First-principles data

| crystal | symmetry | case | method | remark | mean density of states in a window of roughly ±0.4 eV centred on EF [states/eV per atom] | spin polarisation near the Fermi level [%] | total spin moment ms of the cell [Bohr magnetons] | maximum site-projected spin moment [Bohr magnetons] |
|---|---|---|---|---|---|---|---|---|
| FeOsBaO6 | P312, no. 149 | neutral native osmium interstitial, 27-atom cell | r²SCAN | doubtful | 0.226 | 12.48 | 12 | 3.750 |